Calculated properties

1. thermally activated rhodium ALD on (100)-oriented Rh with (η5-C5H5)Rh(η2-C2H4)2, O$_3$ and H$_2$ pulsed in that order, doses: 10 Pa for 2 s then 100 Pa for 10 s then 100 Pa for 10 s, with 5 s purges: a mean-field microkinetic model on rev-vdW-DF2 (worse than guessing on published processes) (remark: this model missed its lab check; the precursor already loosens a ligand as it lands; the model has no sink for the precursor's carbon, so any that stays limits growth; no sign that the precursor is stable; saturation is unsure, as dense layers rebuild the surface; the precursor may go on decomposing, so the real window may end far lower; the film may be impure) upper temperature limit of the ALD window (scanned from 50 to 400 °C) 400 °C
2. thermal ALD of Pt on Pt(111) from Pt(acac)2, then O3, doses: 10 Pa for 2 s then 100 Pa for 10 s, with 5 s purges, acac: acetylacetonate: a mean-field microkinetic model on optB88-vdW//rev-vdW-DF2 (worse than guessing on published processes) (remark: this model missed its lab check; the model has no sink for the precursor's carbon, so any that stays limits growth; no sign that the precursor is stable; saturation is unsure, as dense layers rebuild the surface) upper temperature limit of the ALD window (scanned from 50 to 400 °C) 350 °C